Computed values

Within LAK on r2SCAN geometries, a Ga atom (bonded to 4 O; 3.23 Å from the defect) at interstitial H (charge -1; as a hydroxyl; nearest metals In at 2.5 Å, Ga at 2.5 Å, Ga at 2.6 Å, Zn at 2.6 Å and In at 3.1 Å) in InGaZnO4 in a low-density amorphous state at 5.53 g/cm³ (remark: such values missed their lab check; a learned potential made the glass; metals trap two of the electrons, and in HSE06 such forms are almost never as stable as charge +1; includes a lasting rearrangement of the glass) is found to have a ⁷¹Ga NMR quadrupolar coupling parameter C_Q of 10.1 MHz.